Relaxed structures from a DFT study of these cases:
- an O vacancy with added H near the interface of orthorhombic Hf0.5Zr0.5O2(100) on amorphous SiO2
- an O vacancy near the interface of orthorhombic Hf0.5Zr0.5O2(100) on amorphous SiO2

They can include metastable forms and reference structures, such as a clean host or a free molecule. Learned potentials proposed many of the starting structures, and made any amorphous part.

A periodic cell (HHf25O173Si37Zr25, charge +3), relaxed in r2SCAN:
261
Lattice="11.3069 0 0 0.0483 11.343 0 0 0 25.8547" pbc="T T T"
O 11.182 10.207 0.05
O 6.732 0.965 0.19
O 2.839 5.941 0.153
O 4.931 7.593 0.205
O 7.248 8.757 0.247
O 9.298 1.772 0.286
O 0.308 6.681 0.308
O 2.439 10.85 0.374
O 4.851 3.994 0.455
Zr 2.442 1.755 0.926
Zr 9.115 4.008 0.915
Hf 1.068 4.87 0.902
Hf 3.536 9.215 1.021
Zr 4.635 5.772 1.228
Zr 11.283 8.514 1.155
Zr 6.837 10.592 1.282
Hf 10.469 0.517 1.439
Hf 5.927 2.663 1.377
Hf 8.218 7.298 1.362
O 4.266 1.471 1.793
O 10.921 3.579 1.828
O 8.808 10.631 1.762
O 6.582 6.083 1.854
O 1.844 8.361 1.887
O 5.33 10.002 2.436
O 0.948 0.978 2.481
O 7.715 3.212 2.451
O 2.049 3.31 2.456
O 9.909 7.814 2.525
O 8.901 5.495 2.554
O 4.168 7.83 2.628
O 3.287 5.481 2.673
O 11.032 10.128 2.732
O 6.516 0.918 2.791
O 0.734 6.009 2.918
O 7.486 8.582 2.956
O 9.804 1.516 3.139
O 5.33 3.843 3.079
O 3.017 10.619 3.065
Zr 4.603 0.414 3.609
Zr 0.29 2.734 3.599
Zr 7.064 4.993 3.621
Zr 2.438 7.221 3.563
Zr 9.253 9.576 3.697
Hf 10.313 6.174 3.942
Hf 5.636 8.501 3.938
Hf 7.98 1.717 4.04
Hf 3.458 3.955 4.002
Hf 1.268 10.77 3.987
O 3.501 1.868 4.494
O 10.35 4.122 4.522
O 5.83 6.436 4.459
O 1.264 8.669 4.504
O 8.157 11.01 4.582
O 9.603 7.954 5.006
O 0.514 1.157 5.065
O 7.334 3.45 5.116
O 2.78 5.706 5.118
O 5.072 10.253 5.068
O 1.692 3.442 5.243
O 8.48 5.712 5.167
O 3.942 8.003 5.255
O 6.222 1.2 5.396
O 10.75 10.221 5.404
O 6.993 8.733 5.638
O 0.193 6.389 5.695
O 9.211 1.902 5.843
O 4.695 4.128 5.757
O 2.471 10.986 5.763
Zr 4.612 6.245 6.229
Zr 0.124 8.422 6.233
Zr 2.33 1.695 6.296
Zr 9.148 3.988 6.268
Zr 6.867 10.784 6.269
Hf 8.161 7.314 6.489
Hf 10.412 0.484 6.613
Hf 1.432 5.029 6.614
Hf 3.673 9.608 6.606
Hf 5.904 2.785 6.693
O 6.468 6.096 7.065
O 4.176 1.614 7.232
O 10.99 3.877 7.197
O 1.924 8.535 7.165
O 8.626 10.769 7.275
O 9.886 7.942 7.612
O 0.824 1.101 7.667
O 3.194 5.596 7.7
O 5.436 10.156 7.741
O 7.698 3.338 7.82
O 8.852 5.62 7.775
O 4.315 7.903 7.824
O 2.076 3.356 7.931
O 6.523 1.096 8.129
O 7.483 8.35 8.226
O 10.881 10.337 8.223
O 0.803 6.23 8.291
O 5.319 3.897 8.452
O 3.081 10.707 8.453
O 9.74 1.671 8.551
Zr 0.304 2.91 8.95
Zr 7.011 5.185 8.862
Zr 2.54 7.397 8.855
Zr 8.998 9.597 8.934
Zr 4.713 0.557 9.009
H 10.013 0.876 9.031
Hf 10.274 6.369 9.09
Hf 5.689 8.605 9.223
Hf 3.519 4.061 9.306
Hf 1.232 10.746 9.327
Hf 7.794 1.971 9.53
O 5.716 6.538 9.659
O 1.291 8.711 9.744
O 10.313 4.298 9.805
O 3.578 2.004 9.914
O 0.528 1.228 10.215
O 9.794 8.13 10.173
O 8.559 0.018 10.293
O 2.774 5.818 10.264
O 8.463 5.998 10.331
O 7.268 3.738 10.522
O 3.965 8.166 10.483
O 7.415 9.148 10.537
O 5.246 10.329 10.478
O 1.669 3.52 10.587
O 6.213 1.337 10.74
O 0.057 6.44 10.951
O 11.151 10.319 11.003
O 4.647 4.305 11.13
O 2.56 11.063 11.126
O 9.127 2.285 11.296
Zr 2.369 1.678 11.544
Zr 9.088 4.352 11.526
Zr 4.497 6.413 11.471
Hf 8.352 7.639 11.635
Zr 0.27 8.421 11.608
Hf 10.244 0.643 11.661
Zr 6.802 10.847 11.705
Hf 1.339 5.225 11.813
O 6.473 6.732 12.068
Hf 3.554 9.617 12.239
Hf 5.868 3.145 12.339
O 2.048 8.352 12.291
O 10.951 3.986 12.475
O 0.512 1.499 12.765
O 3.976 1.578 12.811
O 3.019 5.967 12.844
O 9.787 8.527 12.767
O 8.91 6.027 12.935
O 7.202 8.918 13.039
O 5.215 10.652 13.129
O 4.661 7.973 13.16
O 9.441 11.052 13.181
O 6.458 1.387 13.31
O 1.982 3.502 13.287
O 7.403 4.164 13.264
Si 6.221 7.691 13.422
Si 0.4 2.96 13.465
O 0.715 6.147 13.558
Si 5.025 0.782 13.832
O 4.655 3.863 13.804
Si 9.91 9.682 13.938
O 2.747 10.242 13.981
Si 7.914 5.489 14.143
O 0.223 9.52 14.143
Si 2.148 6.418 14.234
Si 3.198 3.853 14.489
O 6.793 6.65 14.538
O 11.069 2.89 14.883
Si 1.727 9.366 14.868
O 2.255 7.828 14.955
O 2.709 5.225 15.193
O 8.98 9.464 15.211
O 4.778 0.938 15.418
O 2.875 2.625 15.49
O 8.705 5.181 15.498
O 0.167 0.447 15.923
Si 10.959 1.94 16.191
Si 4.079 2.055 16.42
O 1.571 9.746 16.432
O 9.393 1.845 16.526
O 9.681 7.403 16.578
O 4.999 3.382 16.653
Si 9.16 8.925 16.739
Si 9.42 5.831 16.828
O 10.773 5.012 17.135
Si 0.416 10.658 17.09
O 0.508 2.66 17.343
O 7.442 3.233 17.429
O 10.345 9.833 17.363
O 7.743 9.037 17.528
O 3.621 1.515 17.872
Si 8.638 2.281 17.889
Si 5.988 3.716 17.899
Si 11.073 3.815 18.203
O 8.573 5.664 18.165
O 6.044 5.274 18.348
O 0.772 0.04 18.469
O 8.081 0.96 18.612
O 9.712 3.121 18.781
Si 7.043 8.899 19.015
O 5.53 2.762 19.115
Si 7.344 5.867 19.169
O 5.418 8.971 19.195
Si 4.207 1.869 19.373
O 0.726 4.277 19.376
O 7.378 7.422 19.558
O 1.256 6.867 19.681
O 7.687 10.056 19.934
Si 0.282 10.933 19.94
Si 8.419 0.121 19.952
O 0.524 9.352 19.973
O 4.631 0.505 20.099
O 10.034 11.224 20.065
O 3.266 2.668 20.436
Si 1.186 5.414 20.392
O 3.025 8.713 20.43
O 7.518 5.013 20.524
Si 1.488 8.219 20.548
Si 4.629 8.74 20.616
O 2.655 5.124 20.971
O 0.976 0.374 21.124
O 8.002 1.02 21.203
O 5.097 4.34 21.263
O 5.116 7.383 21.36
Si 3.575 3.911 21.465
Si 4.665 0.121 21.681
O 0.171 5.48 21.655
O 5.045 9.896 21.675
Si 6.593 4.59 21.782
O 0.972 7.938 22.07
O 3.253 0.372 22.375
Si 7.224 1.643 22.434
O 7.197 3.247 22.418
Si 1.679 0.59 22.545
O 5.741 1.012 22.492
Si 0.404 6.597 22.803
O 6.493 5.768 22.893
Si 5.43 6.988 22.895
O 3.364 3.648 23.059
O 1.387 2.066 23.153
O 4.069 6.624 23.68
O 10.353 6.696 23.667
O 6.126 8.216 23.721
O 1.215 10.86 23.67
O 8.059 1.278 23.787
O 1.569 6.193 23.84
Si 2.506 2.78 24.115
Si 2.787 6.884 24.651
O 3.315 1.665 24.959
Si 10.163 6.354 25.244
O 2.618 8.41 25.178
Si 5.867 8.63 25.234
Si 7.918 1.792 25.28
Si 1.131 11.036 25.252
O 1.868 3.501 25.483
O 10.669 4.696 25.502
O 7.426 3.295 25.66
O 5.197 10.045 25.664
O 0.592 1.156 25.805
O 8.625 5.8 25.804
O 9.662 7.905 25.839

A periodic cell (HHf25O173Si37Zr25, charge +1), relaxed in r2SCAN:
261
Lattice="11.3069 0 0 0.0483 11.343 0 0 0 25.8547" pbc="T T T"
O 11.179 10.275 0.029
O 6.727 1.069 0.148
O 2.862 6.007 0.153
O 4.929 7.658 0.221
O 9.301 1.875 0.274
O 0.329 6.77 0.312
O 7.253 8.833 0.257
O 4.871 4.111 0.4
O 2.439 10.92 0.362
Zr 2.427 1.839 0.935
Zr 9.11 4.113 0.932
Hf 1.084 4.962 0.919
Hf 3.547 9.299 1.046
Zr 11.295 8.603 1.17
Hf 5.915 2.775 1.347
Zr 4.641 5.843 1.273
Zr 6.834 10.696 1.255
Hf 10.466 0.608 1.423
Hf 8.232 7.394 1.393
O 8.798 10.728 1.736
O 4.26 1.585 1.767
O 10.916 3.684 1.817
O 6.59 6.196 1.853
O 1.858 8.444 1.885
O 0.942 1.087 2.447
O 7.693 3.319 2.422
O 2.036 3.415 2.43
O 5.335 10.084 2.403
O 8.896 5.608 2.586
O 9.921 7.921 2.551
O 6.497 1.019 2.738
O 3.228 5.591 2.666
O 4.165 7.924 2.657
O 11.043 10.23 2.68
O 0.712 6.119 2.941
O 5.298 4.016 3.009
O 7.495 8.658 2.977
O 3.021 10.723 3.014
O 9.79 1.616 3.102
Zr 4.611 0.503 3.601
Zr 0.271 2.853 3.6
Zr 7.063 5.114 3.642
Zr 2.428 7.326 3.61
Zr 9.271 9.691 3.707
Hf 7.956 1.817 4.007
Hf 3.437 4.085 4.008
Hf 10.314 6.298 4.006
Hf 5.655 8.588 3.954
Hf 1.267 10.882 3.961
O 3.507 1.988 4.444
O 10.337 4.238 4.512
O 5.828 6.528 4.478
O 1.258 8.794 4.506
O 8.109 11.103 4.532
O 0.52 1.275 5.011
O 5.08 10.338 5.028
O 7.308 3.559 5.06
O 2.767 5.817 5.136
O 9.583 8.09 5.061
O 1.683 3.559 5.217
O 8.48 5.831 5.237
O 6.194 1.302 5.334
O 3.953 8.084 5.269
O 10.72 10.375 5.263
O 4.691 4.252 5.724
O 0.194 6.521 5.727
O 6.973 8.809 5.683
O 2.491 11.077 5.707
O 9.176 2.02 5.755
Zr 2.345 1.8 6.246
Zr 9.122 4.085 6.291
Zr 4.593 6.348 6.283
Zr 0.093 8.629 6.26
Zr 6.859 10.895 6.283
Hf 10.362 0.615 6.57
Hf 8.134 7.434 6.592
Hf 3.671 9.682 6.609
Hf 5.874 2.886 6.656
Hf 1.378 5.134 6.655
O 6.455 6.23 7.124
O 4.165 1.727 7.177
O 10.97 3.969 7.166
O 1.938 8.577 7.154
O 8.684 10.842 7.187
O 0.827 1.124 7.557
O 7.633 3.451 7.724
O 3.154 5.661 7.721
O 9.907 7.97 7.662
O 5.416 10.242 7.665
O 11.042 10.223 7.826
O 2.051 3.365 7.896
O 8.818 5.686 7.889
O 4.301 7.981 7.87
O 6.548 1.159 7.992
O 7.537 8.58 8.34
O 9.767 1.764 8.417
O 5.252 3.961 8.439
O 0.758 6.254 8.364
O 3.083 10.83 8.382
Zr 0.247 2.76 8.837
Zr 6.964 5.234 8.928
Zr 2.527 7.436 8.889
Zr 9.232 9.771 8.899
Zr 4.751 0.67 8.97
Hf 1.242 10.777 9.138
Hf 10.22 6.502 9.186
Hf 7.929 1.963 9.348
Hf 5.719 8.734 9.291
Hf 3.432 4.069 9.353
O 5.738 6.636 9.707
O 1.198 8.749 9.664
O 10.317 4.311 9.862
O 8.32 0.019 10.035
O 3.514 2.014 10.005
O 0.699 1.179 10.066
O 2.759 5.852 10.301
O 9.62 8.191 10.256
O 5.185 10.492 10.257
O 7.372 3.701 10.436
O 10.729 10.402 10.379
H 11.097 4.237 10.451
O 8.449 5.99 10.453
O 3.912 8.229 10.544
O 6.168 1.491 10.632
O 1.498 3.623 10.583
O 7.064 9.013 10.943
O 11.315 6.539 11.029
O 4.69 4.327 11.056
O 2.271 10.822 11.145
Zr 2.175 1.536 11.52
Zr 4.49 6.44 11.464
Zr 0.147 8.699 11.48
Hf 9.943 0.446 11.647
Zr 8.953 4.344 11.667
Zr 6.736 11.015 11.707
Hf 1.313 5.367 11.929
Hf 8.247 7.616 11.86
Hf 5.898 3.059 12.14
O 6.412 6.442 12.192
O 1.848 8.194 12.289
Hf 3.366 9.504 12.345
O 0.25 1.547 12.538
O 10.869 4.077 12.493
O 8.465 11.185 12.635
O 3.084 5.854 12.916
O 9.901 8.233 12.899
O 3.462 1.019 12.985
O 10.98 10.386 12.955
O 8.764 5.884 13.106
O 5.166 10.425 13.1
O 6.075 1.298 13.169
O 4.629 7.824 13.183
O 1.892 3.334 13.254
O 7.418 3.9 13.273
Si 0.27 2.92 13.371
O 7.298 8.378 13.54
O 4.527 3.444 13.59
Si 6.114 7.33 13.596
Si 4.779 0.53 13.814
O 0.844 5.908 13.828
Si 10.348 9.335 14.041
Si 7.768 5.234 14.24
O 2.7 9.882 14.187
Si 3.155 3.529 14.402
Si 2.322 6.16 14.401
O 6.452 6.126 14.668
O 11.032 2.707 14.824
O 0.32 8.745 14.819
O 9.206 9.633 15.143
O 2.898 4.893 15.228
Si 1.879 8.964 15.22
O 2.567 7.487 15.258
O 4.744 0.681 15.435
O 2.847 2.354 15.473
O 8.632 5.002 15.569
O 0.341 0.305 15.952
Si 11.055 1.789 16.159
Si 4.08 1.844 16.393
O 9.499 1.614 16.549
O 9.501 7.372 16.464
O 5.041 3.161 16.559
Si 9.199 8.965 16.641
O 1.776 9.596 16.723
Si 9.402 5.791 16.779
O 10.803 5.028 17.051
Si 0.524 10.534 17.153
O 0.55 2.654 17.263
O 7.486 3.062 17.34
O 7.772 9.161 17.43
O 10.439 9.705 17.399
Si 8.706 2.161 17.843
Si 6.031 3.575 17.778
O 3.642 1.406 17.893
Si 11.093 3.811 18.104
O 6.106 5.15 18.175
O 8.656 5.58 18.178
O 0.749 0.05 18.498
O 8.13 0.897 18.648
O 9.75 3.08 18.687
Si 7.063 8.92 18.902
Si 7.335 5.812 19.045
O 5.551 2.729 19.067
O 5.448 9.059 19.178
O 0.681 4.315 19.323
O 7.303 7.388 19.308
Si 4.234 1.841 19.363
O 1.265 6.894 19.671
O 7.771 9.959 19.917
Si 8.445 0.054 19.986
O 0.585 9.382 20.017
Si 0.305 10.955 19.978
O 4.685 0.519 20.146
O 10.058 11.209 20.173
O 3.281 2.66 20.405
Si 1.157 5.43 20.359
O 3.084 8.705 20.419
O 7.47 5.069 20.465
Si 1.543 8.229 20.552
Si 4.688 8.781 20.608
O 2.625 5.107 20.921
O 1.01 0.438 21.124
O 7.945 0.923 21.227
O 5.074 4.37 21.201
O 5.204 7.429 21.345
Si 3.563 3.916 21.428
O 0.172 5.515 21.648
Si 4.683 0.145 21.727
Si 6.569 4.615 21.723
O 5.065 9.919 21.704
O 1.038 7.947 22.074
O 7.193 3.256 22.304
O 3.263 0.4 22.394
Si 7.222 1.658 22.43
Si 1.692 0.647 22.555
O 5.739 1.038 22.563
Si 0.435 6.622 22.81
O 6.478 5.76 22.87
Si 5.457 7.019 22.894
O 3.374 3.684 23.028
O 1.398 2.129 23.143
O 4.072 6.697 23.649
O 10.385 6.769 23.671
O 6.171 8.218 23.746
O 1.21 10.919 23.664
O 8.094 1.378 23.775
O 1.595 6.216 23.849
Si 2.51 2.85 24.116
Si 2.805 6.947 24.655
O 3.314 1.736 24.956
O 2.632 8.474 25.168
Si 5.875 8.678 25.245
Si 1.131 11.102 25.249
Si 7.927 1.899 25.268
Si 10.181 6.441 25.258
O 1.867 3.582 25.473
O 10.677 4.788 25.504
O 7.436 3.402 25.63
O 5.204 10.106 25.627
O 0.59 1.229 25.777
O 8.636 5.896 25.816
O 9.678 7.988 25.85

A periodic cell (HHf25O173Si37Zr25, charge +1), relaxed in r2SCAN:
261
Lattice="11.3069 0 0 0.0483 11.343 0 0 0 25.8547" pbc="T T T"
O 11.176 10.262 0.028
O 6.721 1.056 0.154
O 2.862 5.996 0.15
O 4.931 7.643 0.218
O 9.296 1.864 0.275
O 0.33 6.762 0.308
O 7.252 8.824 0.25
O 4.864 4.098 0.398
O 2.436 10.908 0.366
Zr 2.419 1.827 0.941
Zr 9.106 4.103 0.931
Hf 1.082 4.956 0.927
Hf 3.545 9.285 1.046
Zr 11.29 8.592 1.174
Zr 4.635 5.828 1.277
Zr 6.826 10.681 1.262
Hf 10.46 0.596 1.425
Hf 5.906 2.762 1.35
Hf 8.225 7.383 1.389
O 8.793 10.72 1.737
O 4.249 1.576 1.773
O 10.912 3.671 1.817
O 6.587 6.181 1.848
O 1.855 8.429 1.878
O 7.686 3.306 2.42
O 2.026 3.398 2.438
O 5.32 10.071 2.402
O 0.935 1.074 2.453
O 8.893 5.595 2.578
O 9.911 7.911 2.551
O 6.485 1.007 2.74
O 3.211 5.573 2.659
O 4.16 7.905 2.653
O 11.037 10.219 2.68
O 0.702 6.109 2.933
O 5.287 4.007 3.005
O 7.485 8.653 2.968
O 3.01 10.709 3.024
O 9.785 1.604 3.103
Zr 4.596 0.496 3.61
Zr 0.262 2.839 3.603
Zr 7.056 5.101 3.636
Zr 2.421 7.313 3.608
Zr 9.267 9.682 3.707
Hf 7.949 1.802 4.006
Hf 3.426 4.066 4.011
Hf 10.306 6.287 4.003
Hf 5.648 8.577 3.951
Hf 1.257 10.87 3.971
O 3.493 1.974 4.457
O 10.33 4.226 4.508
O 5.82 6.517 4.468
O 1.245 8.779 4.5
O 8.097 11.088 4.529
O 0.507 1.267 5.024
O 5.068 10.325 5.031
O 7.297 3.543 5.052
O 2.754 5.801 5.127
O 9.575 8.078 5.056
O 1.675 3.543 5.234
O 8.466 5.82 5.22
O 6.179 1.283 5.331
O 3.943 8.071 5.263
O 10.71 10.367 5.267
O 4.687 4.243 5.717
O 0.18 6.504 5.724
O 6.964 8.797 5.678
O 2.475 11.066 5.718
O 9.167 2.005 5.756
Zr 2.307 1.789 6.282
Zr 9.114 4.074 6.283
Zr 4.582 6.335 6.272
Zr 0.078 8.614 6.259
Zr 6.858 10.877 6.279
Hf 10.367 0.615 6.588
Hf 5.865 2.87 6.643
Hf 8.13 7.417 6.584
Hf 3.66 9.668 6.604
Hf 1.367 5.116 6.657
O 6.438 6.225 7.12
O 1.932 8.547 7.137
O 4.141 1.739 7.191
O 10.948 3.967 7.172
O 8.679 10.826 7.191
O 0.814 1.113 7.589
O 7.623 3.437 7.71
O 3.155 5.641 7.701
O 9.893 7.952 7.656
O 5.411 10.222 7.666
O 11.039 10.2 7.822
O 1.992 3.376 7.944
O 8.797 5.681 7.852
O 4.288 7.974 7.874
O 6.535 1.142 7.977
O 7.523 8.56 8.34
O 9.753 1.754 8.417
O 5.26 3.944 8.43
O 0.759 6.257 8.359
O 3.074 10.812 8.375
Zr 6.964 5.221 8.91
Zr 2.511 7.428 8.87
Zr 9.227 9.738 8.891
Zr 4.749 0.634 8.959
Zr 0.139 2.861 8.953
Hf 1.222 10.817 9.119
Hf 10.213 6.433 9.185
Hf 7.92 1.947 9.325
Hf 3.444 4.022 9.311
Hf 5.714 8.711 9.29
O 5.7 6.613 9.699
O 1.224 8.764 9.664
O 10.319 4.365 9.854
O 8.32 0.005 10.026
O 3.537 1.971 9.987
O 0.655 1.195 10.094
O 2.735 5.804 10.26
O 9.636 8.161 10.257
O 5.167 10.461 10.272
O 7.371 3.679 10.418
O 8.403 6.002 10.406
O 10.725 10.395 10.36
O 6.185 1.465 10.634
O 1.601 3.539 10.621
O 3.896 8.194 10.57
O 7.073 8.997 10.941
O 4.686 4.306 11.052
O 0.032 6.546 11.054
O 2.281 10.827 11.128
Zr 4.489 6.393 11.445
Zr 2.189 1.529 11.506
Zr 9.073 4.304 11.514
Zr 0.154 8.707 11.452
Hf 9.967 0.464 11.612
Zr 6.751 11.002 11.701
Hf 1.273 5.215 11.75
Hf 8.256 7.583 11.842
Hf 5.933 3.052 12.126
O 6.414 6.41 12.164
O 1.827 8.258 12.344
Hf 3.374 9.507 12.299
O 10.898 4.057 12.544
O 0.276 1.521 12.573
O 8.48 11.229 12.618
O 2.918 5.852 12.835
O 9.925 8.199 12.916
O 10.972 10.385 12.934
O 3.467 1.039 12.986
O 8.809 5.84 13.03
O 5.163 10.41 13.098
O 6.072 1.29 13.165
O 7.466 3.839 13.242
O 4.614 7.719 13.217
O 1.884 3.362 13.29
Si 0.283 2.886 13.406
O 7.297 8.333 13.53
O 4.543 3.482 13.576
Si 6.128 7.266 13.586
Si 4.777 0.52 13.807
O 0.787 5.963 13.916
Si 10.346 9.346 14.021
Si 7.829 5.174 14.169
H 0.083 6.58 14.156
O 2.724 9.925 14.17
Si 3.176 3.545 14.389
Si 2.374 6.213 14.36
O 6.51 6.054 14.634
O 0.329 8.728 14.793
O 11.029 2.697 14.856
O 9.218 9.634 15.137
O 2.916 4.942 15.178
O 2.571 7.524 15.228
Si 1.893 9.013 15.186
O 4.734 0.688 15.429
O 2.853 2.394 15.479
O 8.709 4.981 15.505
O 0.33 0.297 15.963
Si 11.043 1.778 16.187
Si 4.083 1.855 16.387
O 9.53 7.356 16.415
O 5.044 3.171 16.549
O 9.49 1.601 16.581
Si 9.212 8.947 16.628
O 1.782 9.603 16.701
Si 9.402 5.775 16.753
O 10.809 5.03 17.061
Si 0.528 10.524 17.159
O 0.541 2.642 17.29
O 7.486 3.091 17.334
O 7.787 9.126 17.421
O 10.452 9.678 17.394
Si 6.025 3.59 17.771
O 3.641 1.417 17.885
Si 8.69 2.178 17.859
Si 11.091 3.812 18.119
O 8.624 5.591 18.131
O 6.084 5.165 18.17
O 0.772 0.029 18.503
O 8.087 0.932 18.67
O 9.737 3.1 18.698
Si 7.066 8.91 18.896
Si 7.324 5.813 19.034
O 5.549 2.739 19.057
O 5.45 9.048 19.167
O 0.686 4.317 19.328
O 7.31 7.384 19.324
Si 4.234 1.848 19.357
O 1.275 6.896 19.675
O 7.772 9.961 19.896
Si 8.434 0.06 19.982
O 0.568 9.376 20.035
Si 0.302 10.951 19.98
O 4.688 0.523 20.134
O 10.052 11.224 20.122
O 3.28 2.66 20.402
O 7.471 5.05 20.441
Si 1.165 5.432 20.366
O 3.082 8.72 20.412
Si 1.544 8.231 20.56
Si 4.688 8.782 20.601
O 2.631 5.106 20.928
O 0.987 0.437 21.134
O 5.078 4.359 21.204
O 7.953 0.893 21.251
O 5.193 7.429 21.34
Si 3.565 3.91 21.434
O 0.173 5.517 21.648
Si 4.681 0.147 21.716
Si 6.577 4.608 21.712
O 5.076 9.924 21.689
O 1.05 7.942 22.082
O 7.207 3.25 22.29
O 3.255 0.39 22.374
Si 7.22 1.652 22.435
Si 1.687 0.642 22.559
O 5.728 1.049 22.553
O 6.492 5.762 22.848
Si 0.439 6.617 22.815
Si 5.458 7.012 22.887
O 3.375 3.673 23.032
O 1.397 2.124 23.145
O 4.078 6.675 23.645
O 10.387 6.763 23.672
O 6.165 8.213 23.74
O 1.212 10.911 23.667
O 8.082 1.37 23.781
O 1.6 6.203 23.846
Si 2.509 2.841 24.124
Si 2.812 6.934 24.653
O 3.309 1.722 24.958
O 2.641 8.463 25.158
Si 5.872 8.667 25.244
Si 7.919 1.887 25.276
Si 10.181 6.431 25.259
Si 1.129 11.09 25.253
O 1.867 3.572 25.479
O 10.677 4.78 25.507
O 7.429 3.391 25.632
O 5.2 10.094 25.628
O 0.585 1.217 25.779
O 8.633 5.885 25.81
O 9.676 7.977 25.851
